DFT results

Ge3WN4 (Pmc21) was studied in PET-MAD, harmonic, on a structure that the potential relaxed and DFT didn't, where its wavenumber of the lowest-lying q = 0 optical phonon computed with an ML potential (negative for an unstable mode) equals 5 cm-1, its MLIP highest zone-center phonon frequency without the non-analytical correction equals 916 cm-1, its minimum phonon frequency over cell-doubling q-points with a machine-learned interatomic potential (negative values denote imaginary frequencies) equals -114 cm-1, its frequency of the most unstable phonon mode with a machine-learned interatomic potential (negative, or 0 if all modes are stable) equals -114 cm-1 and its MLIP maximum phonon frequency equals 916 cm-1.

Within PET-MAD, harmonic, on a structure that the potential relaxed and DFT didn't, Mg<sub>3</sub>AgSb<sub>3</sub> (Cm, No. 8) is found to have a wavenumber of the lowest-lying q = 0 optical phonon computed with an ML potential (negative for an unstable mode) of 5 cm-1, a MLIP highest zone-center phonon frequency without the non-analytical correction of 254 cm-1, a minimum phonon frequency over cell-doubling q-points with a machine-learned interatomic potential (negative values denote imaginary frequencies) of 3 cm-1, a frequency of the most unstable phonon mode with a machine-learned interatomic potential (negative, or 0 if all modes are stable) of 0 cm-1, a MLIP maximum phonon frequency of 302 cm-1 and an average phonon frequency from a machine-learning interatomic potential of 135 cm-1.

Within PET-OMat, harmonic, on a structure that the potential relaxed and DFT didn't, Bi<sub>2</sub>RuO<sub>5</sub> (Immm, No. 71) is found to have a wavenumber of the lowest-lying q = 0 optical phonon computed with an ML potential (negative for an unstable mode) of 71 cm-1, a MLIP highest zone-center phonon frequency without the non-analytical correction of 649 cm-1, a minimum phonon frequency over cell-doubling q-points with a machine-learned interatomic potential (negative values denote imaginary frequencies) of 42 cm-1, a frequency of the most unstable phonon mode with a machine-learned interatomic potential (negative, or 0 if all modes are stable) of 0 cm-1, a MLIP maximum phonon frequency of 742 cm-1 and an average phonon frequency from a machine-learning interatomic potential of 302 cm-1.

Within PET-OMat, harmonic, on a structure that the potential relaxed and DFT didn't, In<sub>2</sub>RuO<sub>5</sub> (Pnma, No. 62) is found to have a wavenumber of the lowest-lying q = 0 optical phonon computed with an ML potential (negative for an unstable mode) of 56 cm-1, a MLIP highest zone-center phonon frequency without the non-analytical correction of 815 cm-1, a minimum phonon frequency over cell-doubling q-points with a machine-learned interatomic potential (negative values denote imaginary frequencies) of 31 cm-1, a frequency of the most unstable phonon mode with a machine-learned interatomic potential (negative, or 0 if all modes are stable) of 0 cm-1, a MLIP maximum phonon frequency of 835 cm-1 and an average phonon frequency from a machine-learning interatomic potential of 328 cm-1.

Within PET-MAD, harmonic, on a structure that the potential relaxed and DFT didn't, W<sub>3</sub>C<sub>2</sub> (Amm2, No. 38) is found to have a wavenumber of the lowest-lying q = 0 optical phonon computed with an ML potential (negative for an unstable mode) of 8 cm-1, a MLIP highest zone-center phonon frequency without the non-analytical correction of 879 cm-1, a minimum phonon frequency over cell-doubling q-points with a machine-learned interatomic potential (negative values denote imaginary frequencies) of 4 cm-1, a frequency of the most unstable phonon mode with a machine-learned interatomic potential (negative, or 0 if all modes are stable) of 0 cm-1, a MLIP maximum phonon frequency of 879 cm-1 and an average phonon frequency from a machine-learning interatomic potential of 335 cm-1.

Au<sub>2</sub>Si<sub>3</sub>Bi (P-4m2, No. 115) was studied in PET-MAD, harmonic, on a structure that the potential relaxed and DFT didn't, where its wavenumber of the lowest-lying q = 0 optical phonon computed with an ML potential (negative for an unstable mode) equals 48 cm-1, its MLIP highest zone-center phonon frequency without the non-analytical correction equals 468 cm-1, its minimum phonon frequency over cell-doubling q-points with a machine-learned interatomic potential (negative values denote imaginary frequencies) equals 27 cm-1, its frequency of the most unstable phonon mode with a machine-learned interatomic potential (negative, or 0 if all modes are stable) equals -18 cm-1 and its MLIP maximum phonon frequency equals 470 cm-1.

Hf3P4 (P4/nmm) was studied in PET-MAD, harmonic, on a structure that the potential relaxed and DFT didn't, where its wavenumber of the lowest-lying q = 0 optical phonon computed with an ML potential (negative for an unstable mode) equals 12 cm-1, its MLIP highest zone-center phonon frequency without the non-analytical correction equals 415 cm-1, its minimum phonon frequency over cell-doubling q-points with a machine-learned interatomic potential (negative values denote imaginary frequencies) equals 6 cm-1, its frequency of the most unstable phonon mode with a machine-learned interatomic potential (negative, or 0 if all modes are stable) equals 0 cm-1, its MLIP maximum phonon frequency equals 421 cm-1 and its average phonon frequency from a machine-learning interatomic potential equals 218 cm-1.

ZnPd<sub>2</sub>SiO<sub>5</sub> (P222<sub>1</sub>, No. 17) was studied in PET-MAD, harmonic, on a structure that the potential relaxed and DFT didn't, where its wavenumber of the lowest-lying q = 0 optical phonon computed with an ML potential (negative for an unstable mode) equals 17 cm-1, its MLIP highest zone-center phonon frequency without the non-analytical correction equals 1164 cm-1, its minimum phonon frequency over cell-doubling q-points with a machine-learned interatomic potential (negative values denote imaginary frequencies) equals 8 cm-1, its frequency of the most unstable phonon mode with a machine-learned interatomic potential (negative, or 0 if all modes are stable) equals 0 cm-1, its MLIP maximum phonon frequency equals 1164 cm-1 and its average phonon frequency from a machine-learning interatomic potential equals 412 cm-1.

Within PET-OMat, harmonic, on a structure that the potential relaxed and DFT didn't, PrZn<sub>3</sub>WN<sub>5</sub> (P2<sub>1</sub>, No. 4) is found to have a wavenumber of the lowest-lying q = 0 optical phonon computed with an ML potential (negative for an unstable mode) of 75 cm-1, a MLIP highest zone-center phonon frequency without the non-analytical correction of 857 cm-1, a minimum phonon frequency over cell-doubling q-points with a machine-learned interatomic potential (negative values denote imaginary frequencies) of 44 cm-1, a frequency of the most unstable phonon mode with a machine-learned interatomic potential (negative, or 0 if all modes are stable) of 0 cm-1, a MLIP maximum phonon frequency of 864 cm-1 and an average phonon frequency from a machine-learning interatomic potential of 322 cm-1.

Within PET-MAD, harmonic, on a structure that the potential relaxed and DFT didn't, La<sub>2</sub>Mg<sub>3</sub>N<sub>4</sub> (P6<sub>3</sub>/mmc, No. 194) is found to have a wavenumber of the lowest-lying q = 0 optical phonon computed with an ML potential (negative for an unstable mode) of 44 cm-1, a MLIP highest zone-center phonon frequency without the non-analytical correction of 674 cm-1, a minimum phonon frequency over cell-doubling q-points with a machine-learned interatomic potential (negative values denote imaginary frequencies) of 27 cm-1, a frequency of the most unstable phonon mode with a machine-learned interatomic potential (negative, or 0 if all modes are stable) of 0 cm-1, a MLIP maximum phonon frequency of 674 cm-1 and an average phonon frequency from a machine-learning interatomic potential of 292 cm-1.

Ca2OSe (P4/nmm) was studied in PET-MAD, harmonic, on a structure that the potential relaxed and DFT didn't, where its wavenumber of the lowest-lying q = 0 optical phonon computed with an ML potential (negative for an unstable mode) equals 74 cm-1, its MLIP highest zone-center phonon frequency without the non-analytical correction equals 454 cm-1, its minimum phonon frequency over cell-doubling q-points with a machine-learned interatomic potential (negative values denote imaginary frequencies) equals 16 cm-1, its frequency of the most unstable phonon mode with a machine-learned interatomic potential (negative, or 0 if all modes are stable) equals -45 cm-1 and its MLIP maximum phonon frequency equals 544 cm-1.

YV<sub>5</sub>Co<sub>3</sub> (Pmm2, No. 25) was studied in PET-OMat, harmonic, on a structure that the potential relaxed and DFT didn't, where its wavenumber of the lowest-lying q = 0 optical phonon computed with an ML potential (negative for an unstable mode) equals 16 cm-1, its MLIP highest zone-center phonon frequency without the non-analytical correction equals 356 cm-1, its minimum phonon frequency over cell-doubling q-points with a machine-learned interatomic potential (negative values denote imaginary frequencies) equals 7 cm-1, its frequency of the most unstable phonon mode with a machine-learned interatomic potential (negative, or 0 if all modes are stable) equals 0 cm-1, its MLIP maximum phonon frequency equals 357 cm-1 and its average phonon frequency from a machine-learning interatomic potential equals 193 cm-1.

FeCuAsI (P21/c) was studied in PET-OMat, harmonic, on a structure that the potential relaxed and DFT didn't, where its wavenumber of the lowest-lying q = 0 optical phonon computed with an ML potential (negative for an unstable mode) equals -39 cm-1, its MLIP highest zone-center phonon frequency without the non-analytical correction equals 313 cm-1, its minimum phonon frequency over cell-doubling q-points with a machine-learned interatomic potential (negative values denote imaginary frequencies) equals -39 cm-1, its frequency of the most unstable phonon mode with a machine-learned interatomic potential (negative, or 0 if all modes are stable) equals -39 cm-1 and its MLIP maximum phonon frequency equals 313 cm-1.

Within PET-MAD, harmonic, on a structure that the potential relaxed and DFT didn't, LaAu<sub>3</sub>C<sub>3</sub> (P3m1, No. 156) is found to have a wavenumber of the lowest-lying q = 0 optical phonon computed with an ML potential (negative for an unstable mode) of -9 cm-1, a MLIP highest zone-center phonon frequency without the non-analytical correction of 1605 cm-1, a minimum phonon frequency over cell-doubling q-points with a machine-learned interatomic potential (negative values denote imaginary frequencies) of -26 cm-1, a frequency of the most unstable phonon mode with a machine-learned interatomic potential (negative, or 0 if all modes are stable) of -26 cm-1 and a MLIP maximum phonon frequency of 1648 cm-1.

Cu<sub>4</sub>MoO<sub>5</sub> (Cm, No. 8) was studied in PET-MAD, harmonic, on a structure that the potential relaxed and DFT didn't, where its wavenumber of the lowest-lying q = 0 optical phonon computed with an ML potential (negative for an unstable mode) equals 67 cm-1, its MLIP highest zone-center phonon frequency without the non-analytical correction equals 835 cm-1, its minimum phonon frequency over cell-doubling q-points with a machine-learned interatomic potential (negative values denote imaginary frequencies) equals 23 cm-1, its frequency of the most unstable phonon mode with a machine-learned interatomic potential (negative, or 0 if all modes are stable) equals 0 cm-1, its MLIP maximum phonon frequency equals 988 cm-1 and its average phonon frequency from a machine-learning interatomic potential equals 326 cm-1.

La<sub>2</sub>Fe<sub>3</sub>Sn<sub>5</sub> (Pmmm, No. 47) was studied in PET-OMat, harmonic, on a structure that the potential relaxed and DFT didn't, where its wavenumber of the lowest-lying q = 0 optical phonon computed with an ML potential (negative for an unstable mode) equals 30 cm-1, its MLIP highest zone-center phonon frequency without the non-analytical correction equals 256 cm-1, its minimum phonon frequency over cell-doubling q-points with a machine-learned interatomic potential (negative values denote imaginary frequencies) equals -54 cm-1, its frequency of the most unstable phonon mode with a machine-learned interatomic potential (negative, or 0 if all modes are stable) equals -54 cm-1 and its MLIP maximum phonon frequency equals 275 cm-1.

Within PET-OMat, harmonic, on a structure that the potential relaxed and DFT didn't, Sr4TaP (P-3m1) is found to have a wavenumber of the lowest-lying q = 0 optical phonon computed with an ML potential (negative for an unstable mode) of 2 cm-1, a MLIP highest zone-center phonon frequency without the non-analytical correction of 264 cm-1, a minimum phonon frequency over cell-doubling q-points with a machine-learned interatomic potential (negative values denote imaginary frequencies) of 1 cm-1, a frequency of the most unstable phonon mode with a machine-learned interatomic potential (negative, or 0 if all modes are stable) of 0 cm-1, a MLIP maximum phonon frequency of 264 cm-1 and an average phonon frequency from a machine-learning interatomic potential of 104 cm-1.

Within PET-MAD, harmonic, on a structure that the potential relaxed and DFT didn't, CuGa3O5 (P21/m) is found to have a wavenumber of the lowest-lying q = 0 optical phonon computed with an ML potential (negative for an unstable mode) of 27 cm-1, a MLIP highest zone-center phonon frequency without the non-analytical correction of 773 cm-1, a minimum phonon frequency over cell-doubling q-points with a machine-learned interatomic potential (negative values denote imaginary frequencies) of 13 cm-1, a frequency of the most unstable phonon mode with a machine-learned interatomic potential (negative, or 0 if all modes are stable) of 0 cm-1, a MLIP maximum phonon frequency of 795 cm-1 and an average phonon frequency from a machine-learning interatomic potential of 369 cm-1.

Within PET-OMat, harmonic, on a structure that the potential relaxed and DFT didn't, NaGaCr<sub>2</sub>O<sub>4</sub> (R3m, No. 160) is found to have a wavenumber of the lowest-lying q = 0 optical phonon computed with an ML potential (negative for an unstable mode) of 20 cm-1, a MLIP highest zone-center phonon frequency without the non-analytical correction of 666 cm-1, a minimum phonon frequency over cell-doubling q-points with a machine-learned interatomic potential (negative values denote imaginary frequencies) of 8 cm-1, a frequency of the most unstable phonon mode with a machine-learned interatomic potential (negative, or 0 if all modes are stable) of 0 cm-1, a MLIP maximum phonon frequency of 666 cm-1 and an average phonon frequency from a machine-learning interatomic potential of 345 cm-1.

Within PET-OMat, harmonic, on a structure that the potential relaxed and DFT didn't, Sn<sub>2</sub>IrO<sub>6</sub> (Pmn2<sub>1</sub>, No. 31) is found to have a wavenumber of the lowest-lying q = 0 optical phonon computed with an ML potential (negative for an unstable mode) of 19 cm-1, a MLIP highest zone-center phonon frequency without the non-analytical correction of 715 cm-1, a minimum phonon frequency over cell-doubling q-points with a machine-learned interatomic potential (negative values denote imaginary frequencies) of 9 cm-1, a frequency of the most unstable phonon mode with a machine-learned interatomic potential (negative, or 0 if all modes are stable) of 0 cm-1, a MLIP maximum phonon frequency of 726 cm-1 and an average phonon frequency from a machine-learning interatomic potential of 378 cm-1.

Within PET-MAD, harmonic, on a structure that the potential relaxed and DFT didn't, LaMgTiN<sub>3</sub> (C2/c, No. 15) is found to have a wavenumber of the lowest-lying q = 0 optical phonon computed with an ML potential (negative for an unstable mode) of -58 cm-1, a MLIP highest zone-center phonon frequency without the non-analytical correction of 688 cm-1, a minimum phonon frequency over cell-doubling q-points with a machine-learned interatomic potential (negative values denote imaginary frequencies) of -39 cm-1, a frequency of the most unstable phonon mode with a machine-learned interatomic potential (negative, or 0 if all modes are stable) of -58 cm-1 and a MLIP maximum phonon frequency of 736 cm-1.

LaCoHf<sub>2</sub>N<sub>4</sub> (Immm, No. 71) was studied in PET-OMat, harmonic, on a structure that the potential relaxed and DFT didn't, where its wavenumber of the lowest-lying q = 0 optical phonon computed with an ML potential (negative for an unstable mode) equals 85 cm-1, its MLIP highest zone-center phonon frequency without the non-analytical correction equals 670 cm-1, its minimum phonon frequency over cell-doubling q-points with a machine-learned interatomic potential (negative values denote imaginary frequencies) equals 73 cm-1, its frequency of the most unstable phonon mode with a machine-learned interatomic potential (negative, or 0 if all modes are stable) equals 0 cm-1, its MLIP maximum phonon frequency equals 702 cm-1 and its average phonon frequency from a machine-learning interatomic potential equals 327 cm-1.

Mo<sub>4</sub>Ir<sub>5</sub>Ge (Pmc2<sub>1</sub>, No. 26) was studied in PET-MAD, harmonic, on a structure that the potential relaxed and DFT didn't, where its wavenumber of the lowest-lying q = 0 optical phonon computed with an ML potential (negative for an unstable mode) equals -6 cm-1, its MLIP highest zone-center phonon frequency without the non-analytical correction equals 283 cm-1, its minimum phonon frequency over cell-doubling q-points with a machine-learned interatomic potential (negative values denote imaginary frequencies) equals -7 cm-1, its frequency of the most unstable phonon mode with a machine-learned interatomic potential (negative, or 0 if all modes are stable) equals -7 cm-1 and its MLIP maximum phonon frequency equals 283 cm-1.

CuMgCrTe<sub>3</sub> (P3m1, No. 156) was studied in PET-OMat, harmonic, on a structure that the potential relaxed and DFT didn't, where its wavenumber of the lowest-lying q = 0 optical phonon computed with an ML potential (negative for an unstable mode) equals 20 cm-1, its MLIP highest zone-center phonon frequency without the non-analytical correction equals 283 cm-1, its minimum phonon frequency over cell-doubling q-points with a machine-learned interatomic potential (negative values denote imaginary frequencies) equals 10 cm-1, its frequency of the most unstable phonon mode with a machine-learned interatomic potential (negative, or 0 if all modes are stable) equals 0 cm-1, its MLIP maximum phonon frequency equals 283 cm-1 and its average phonon frequency from a machine-learning interatomic potential equals 126 cm-1.